PBE0-D3(BJ)/SMD//B3LYP-D4 run on the aqueous oxidation of the Ge-Si bond of Ge(SiH3)3-SiH3 (a cluster model of SiGe) by H2O2, 3 further explicit waters, etchant at 1 mol/L, one-step oxidation (remark: this method missed its lab check) finished: complexation free energy at 25 °C (reactant complex minus separated reactants) = 28.6 kJ mol⁻¹, Gibbs energy of the transition state relative to the separated reactants (Ge-O forms, Si-O forms, Ge-Si breaks, O-O breaks and 3 H transfers, 25 °C) = 112.6 kJ/mol, relative free energy of the product complex (PC) at 25 °C, with the sum of the isolated reactants set to zero = -361.0 kJ mol⁻¹